Computed values

DFT-PBEsol predicts that the (11-20) rhombohedral KZrTe2 surface (R3m) (6.1 Å film) has a DOS within ~0.2 eV of E_F of 0.481 states/eV per atom. DFT-PBEsol gives TiTaNbMn3 (I4/mmm) an enthalpy of formation of -0.26 eV/atom. DFT-r2SCAN predicts that a Pb-for-In substitution (next to 2 Ir) in orthorhombic SrIrIn4 (Pmma) (1 in 16) has a DOS within ~0.4 eV of E_F of 0.228 states/eV per atom. SCAN+rVV10 gives Hg substituting for Ag in stannite Ag2CdGeSe4 (I-42m) (1 in 8) (remark: doubtful: it includes the strain energy of another functional's geometry) an energy of substitution of 0.57 eV.